[DFT-r2SCAN] TiNbCuAl3 (space group R3m): lowest zone-center optical phonon frequency (negative if imaginary) = 127.4 cm^-1
[DFT-r2SCAN] Pb4CdS4Se (space group R3m): lowest zone-center optical phonon frequency (negative if imaginary) = 31.60 cm^-1